Computed values

According to r²SCAN+rVV10, tetragonal UOBr₃ (P4₂/mnm) has an electron mass (in the ab plane) of 28 m_e.